Calculations on rhombohedral Pt$_3$B$_2$ [No. 167] with r²SCAN yield a reflectivity (450 nm) of 49 %, a reflectivity (550 nm) of 49 %, a reflectivity (633 nm) of 47 % and a reflectivity (650 nm) of 47 %.
With r²SCAN, we obtain for tetragonal Mn$_2$Ni$_9$Zn [No. 123] a reflectivity (450 nm) of 59 %, a reflectivity (550 nm) of 60 %, a reflectivity (633 nm) of 62 % and a reflectivity (650 nm) of 61 %.
Calculations on HfMoAl6 [P4/mmm] with r²SCAN yield a reflectivity (450 nm) of 54 %, a reflectivity (550 nm) of 48 %, a reflectivity (633 nm) of 53 % and a reflectivity (650 nm) of 54 %.
Calculations on orthorhombic BaCaSi$_2$ [No. 26] with r²SCAN yield a reflectivity (450 nm) of 43 %, a reflectivity (550 nm) of 36 %, a reflectivity (633 nm) of 42 % and a reflectivity (650 nm) of 42 %.
With r²SCAN, we obtain for monoclinic Ca$_3$Ni$_4$Si$_2$ [No. 12] a reflectivity (450 nm) of 49 %, a reflectivity (550 nm) of 50 %, a reflectivity (633 nm) of 55 % and a reflectivity (650 nm) of 55 %.
With r2SCAN+rVV10, we obtain for PtIrSe4 [P2/m] a reflectivity (450 nm) of 47 %, a reflectivity (550 nm) of 45 %, a reflectivity (633 nm) of 44 % and a reflectivity (650 nm) of 44 %.
With r²SCAN, we obtain for orthorhombic Y$_2$NiRhAl [No. 44] a reflectivity (450 nm) of 50 %, a reflectivity (550 nm) of 48 %, a reflectivity (633 nm) of 55 % and a reflectivity (650 nm) of 57 %.
With r²SCAN, we obtain for monoclinic Hf$_2$Zr$_2$C$_3$ [No. 12] a reflectivity (450 nm) of 39 %, a reflectivity (550 nm) of 41 %, a reflectivity (633 nm) of 42 % and a reflectivity (650 nm) of 43 %.